Compound; Functional; Grafting energy (ΔE_graft) [eV per site]
slab of Si(111) (surface site fractions ⅔ Br and ⅓ P, lattice strain +3%); our DFT code (LDA); -0.392
⅔ Sb + ⅓ P on Ge(111) at +0.7% strain; VASP (PBE); -0.180
Si(111) terminated with 2/3 CH3 and 1/3 Br; DFT (PBEsol); -0.0461
C-face 3C-SiC(111) terminated with 2/3 ML NC and 1/3 ML P; DFT (PBEsol); 0.650